Computed values

compound, system, theory, bond length from Cd to F [Å]
CdF4²⁻ (aq), "tetrahedrally coordinated, S = 0 state", B3LYP-D4/C-PCM with no outer waters, 2.153